Calculations on a neutral Si self-interstitial (Siᵢ) in TaZr₅Si₄ [P4/m] (30-atom cell) with HSE06 yield a density of states within about 0.4 eV of the Fermi level of 0.394 states/eV per atom.

With HISS, we obtain for neutral N in an interstitial position (Nᵢ) in Au₂Ca₃Sr₄ [C2/m] (27-atom cell) a density of states within about 0.4 eV of the Fermi level of 0.648 states/eV per atom.

Calculations on Li substituting for Ag (Li_Ag) in AgZr₂Se₄ [I4₁/amd] (1 in 4) with HSE06 yield a density of states within about 0.4 eV of the Fermi level of 0.375 states/eV per atom.

With PBEsol, we obtain for a neutral Ru-on-Ti antisite in Ba2TiRuO6 [Fm-3m] (40-atom cell) a density of states within about 0.4 eV of the Fermi level of 0.602 states/eV per atom.

Calculations on a neutral vacant Pd site (Va_Pd) (6-fold site) in Pd₇Sr₃Si₂ [C2/m] (36-atom cell) with PBEsol yield a density of states within about 0.4 eV of the Fermi level of 0.430 states/eV per atom.

With r2SCAN, we obtain for Zn substituting for In in Rh3In [I4/mmm] (1 in 8) a density of states within about 0.4 eV of the Fermi level of 0.940 states/eV per atom.

Calculations on a neutral Ir-on-U antisite in U2IrC2 [I4/mmm] (25-atom cell) with r2SCAN yield a density of states within about 0.4 eV of the Fermi level of 0.922 states/eV per atom, a spin polarisation near the Fermi level of 60.51 %, a net spin moment of the cell of 10.78 μB and a largest spin moment on one atom of 1.162 μB.

With LDA, we obtain for neutral C in an interstitial position (Cᵢ) in Al₃Ru₄B₂ [P4/mmm] (36-atom cell) a density of states within about 0.4 eV of the Fermi level of 0.303 states/eV per atom.

Calculations on Nb substituting for Ta (Nb_Ta) in AlMoTaTi [P4mm] (1 in 8) with HISS yield a density of states within about 0.4 eV of the Fermi level of 0.358 states/eV per atom.

Calculations on Cd substituting for Sn (Cd_Sn) in SnZnAgZr [Pmmm] (1 in 8) with r2SCAN yield a density of states within about 0.4 eV of the Fermi level of 0.377 states/eV per atom.

Calculations on Ru₇MnSi₄ [Cc] (far pair) with LDA yield a density of states within about 0.4 eV of the Fermi level of 0.803 states/eV per atom, a spin polarisation near the Fermi level of -2.08 %, a net spin moment of the cell of 4.664 μB and a largest spin moment on one atom of 2.301 μB.

With PBEsol, we obtain for a neutral Zn-on-Pt antisite (Zn_Pt) in ZnCuPt₂ [P4/mmm] (32-atom cell) a density of states within about 0.4 eV of the Fermi level of 0.455 states/eV per atom.